When Au4Ag4Ge (I4/mmm) (on the lattice of Au4Ag4Sn) is calculated with HSE06, the calculated bandgap is 0.00 eV.

We ran LDA on CaCdOS (P63mc, hexagonal) (+1% uniaxial strain along [0001]) and found that its calculated bandgap is 1.67 eV.

We ran HISS on MnB4 (manganese tetraboride) (Immm, orthorhombic) and found that its calculated bandgap is 0.00 eV.

We ran MS0 on WRu2Ni3Al4 (P4mm, tetragonal) (+1% uniaxial strain along [110]) and found that its calculated bandgap is 0.00 eV.

We ran r²SCAN on TiNb5NiPt (Pmm2, orthorhombic) (-0.75% biaxial strain in the (100) plane) and found that its calculated bandgap is 0.00 eV.

We ran B3PW91 on Ba2La2Cu2Se3S3 (Pm, monoclinic) (+4.5% biaxial strain in the (001) plane) and found that its calculated bandgap is 2.41 eV.

When Ni2Al3 (P-3m1, trigonal) (on the lattice of Rh2Al3) is calculated with WC, the calculated bandgap is 0.00 eV.

When BAlN2 (Pca21, orthorhombic) (-1.5% biaxial strain in the (001) plane) is calculated with r²SCAN, the calculated bandgap is 5.34 eV.

We ran HSE06+D3 on C4H9PO4Se (Pc, monoclinic) (at 2 GPa) and found that its calculated bandgap is 4.75 eV.

When RbK2Cu3As2 (R-3m, rhombohedral) is calculated with LDA, the calculated bandgap is 1.26 eV.

We ran GGA-PBEsol on W3MoCu2Ga10 (P4/mmm, tetragonal) (on the lattice of W3MoCu2Al10) and found that its calculated bandgap is 0.00 eV.

We ran r²SCAN on Fe3Co3Pd4 (P3m1, trigonal) and found that its calculated bandgap is 0.00 eV.

We ran SCAN on CaGeTe2O8 (R-3m, rhombohedral) and found that its calculated bandgap is 0.00 eV.

We ran HISS on IrSBr (Pmmn, orthorhombic) and found that its calculated bandgap is 1.91 eV.

We ran r²SCAN on Na2InAlS4 (I-4, tetragonal) and found that its calculated bandgap is 3.25 eV.

When Mg5HgS4Se2 (P3m1, trigonal) (-1.5% biaxial strain in the (11-20) plane) is calculated with LAK, the calculated bandgap is 1.85 eV.